First-principles data

Calculations on Ga₂O₃ (R-3c) (corundum phase, relaxed shear deformation on the (0001) plane in the [1-100] direction) with DFT (r2SCAN) yield an interatomic distance of the most elongated Ga-O neighbor pair at 14.9% applied shear strain of 2.360 Å, an interatomic distance of the most elongated Ga-O neighbor pair at 15.8% applied shear strain of 2.386 Å, an interatomic distance of the most elongated Ga-O neighbor pair at 17.5% applied shear strain of 2.442 Å, an interatomic distance of the most elongated Ga-O neighbor pair at 21% applied shear strain of 2.564 Å, an interatomic distance of the most elongated Ga-O neighbor pair at 24.5% applied shear strain of 2.692 Å and an interatomic distance of the most elongated Ga-O neighbor pair at 28% applied shear strain of 2.826 Å.